Compound	Symmetry	Case	Theory	Remark	Result
ε-molybdenum trioxide	-	zinc substitutional on molybdenum, with 12.5% zinc	LDA	-	cell spin magnetic moment 4 μ_B; largest on-site spin moment 1.560 μ_B
YNi2Al2	I4/mmm	neutral aluminum-on-nickel antisite defect (4-fold site), supercell size: 30 atoms, reference: pure elements	PBEsol	-	formation enthalpy 0.41 eV
TaAu5	C2/m	(1 1 0)-oriented surface, 11.1 Å thick layer	r²SCAN	-	workfunction 4.97 eV
MgCdI4	P2/m	two-dimensional crystal, 1L	LDA	-	E_vac − E_CBM 3.90 eV
SrLaY2Co	P2/m	scandium substitutional on lanthanum, sublattice concentration 1/6	r²SCAN+SOC	-	DOS within ~0.4 eV of E_F 1.085 states/eV per atom
FeMnAl2	P4/mmm	neutral Fe vacancy, 32-atom cell	r²SCAN+rVV10	doubtful: it relaxed to a cell whose proportions differ from the given one's by over 8%	DOS within ~0.4 eV of E_F 0.613 states/eV per atom; degree of spin polarisation around E_F -47.71 %; cell spin magnetic moment 41.02 μ_B; largest on-site spin moment 3.480 μ_B
BaHfS3 (barium hafnium sulfide)	R-3c	-	HSE06	-	lattice constant a 7.088 Å; lattice parameter c 16.98 Å; ρ 5.555 g/cm3; average nearest-neighbor distance 2.645 Å; shortest interatomic distance 2.519 Å
TiTaNb2N4	P4mm	(1 1 0)-oriented surface, 6.5 Å thick layer	r²SCAN	-	γ_surf 1.50 J m⁻²
Ti8C3N2	C2/m	lead substitutional on titanium (next to 3 C and 1 N), sublattice concentration 1/16	HISS	-	DOS within ~0.4 eV of E_F 0.377 states/eV per atom
CeIrAlH2	P63/mmc	neutral Ce-on-Al antisite, 30-atom cell, from the pure elements	HSE06	doubtful: it includes the strain energy of another functional's geometry	formation enthalpy -2.30 eV
MgAs4	P21/c	-	PET-OMat-S (machine-learned potential)	-	Debye temperature Θ_D from the average sound velocity 275.4 K
CaHgSn	-	(10-10)-cut slab, t ≈ 8 Å, outermost Hg atoms replaced with Au	PBEsol+D3(BJ)	-	workfunction 4.44 eV
MgTaPt2	-	(110)-cut slab, with a thickness of about 12 Å	HISS	-	DOS within ~0.2 eV of E_F 0.455 states/eV per atom
NiAu4Cu2	I4/mmm	cadmium substitutional on gold, with 25% cadmium	r²SCAN	-	lattice constant a 5.841 Å; lattice parameter c 6.587 Å; ⟨d_NN⟩ (dopant site, 10-fold coordination) 2.760 Å; volume change per atom 1.718 %
NbCrP	P31m	Cl substituting for P (next to 6 Cr and 3 Nb), 1 in 9	HSE06	-	DOS within ~0.4 eV of E_F 0.471 states/eV per atom; degree of spin polarisation around E_F 1.29 %; cell spin magnetic moment 18.64 μ_B; largest on-site spin moment 3.064 μ_B
Nb2Mo3S7Se3	Cm	two-dimensional crystal, 1L	rVV10	-	computed minimum vertical band gap 0.271 eV
Na2SVO4F3	P-1	neutral hydrogen in an interstitial position, 44 atoms/cell	HSE06	doubtful: the run may have ended in a false, metastable or unconverged electronic or spin state	computed largest E_g near the Fermi energy 1.646 eV; computed E_LUMO − E_HOMO 0.000 eV; largest on-site spin moment 1.952 μ_B
LiW15	R-3m	short dopant–dopant distance	PBEsol	-	DOS within ~0.4 eV of E_F 0.494 states/eV per atom
SrPt2InSb	P21/m	(0 1 0)-oriented surface, 9.0 Å thick layer	HSE06	doubtful: it includes the strain energy of another functional's geometry	γ_surf 0.78 J m⁻²
BaZnOS (barium zinc oxysulfide)	P3m1	(11-20)-oriented surface, 8.0 Å thick layer	r²SCAN	-	γ_surf 0.51 J m⁻²
SrZnSb2	I4/mmm	(1 0 0)-oriented surface, 8.7 Å thick layer	PET-OMat-S (machine-learned potential)	-	γ_surf 0.39 J m⁻²
Ga6PAs2Sb3	Cm	neutral Ga vacancy (next to 2 As and 2 Sb), 36-atom cell	LDA	doubtful	cell spin magnetic moment 0.000 μ_B; largest on-site spin moment 0.000 μ_B
NbMo3As6	Cm	-	r²SCAN	-	DOS within ~0.4 eV of E_F 0.408 states/eV per atom; alloy formation enthalpy from the C2/m parent compounds Mo2As3 and Nb2As3 -6.237 meV/atom
FeCu2Al4	R-3m	(0001)-oriented surface, 13.2 Å thick layer	PBEsol	-	γ_surf 1.59 J m⁻²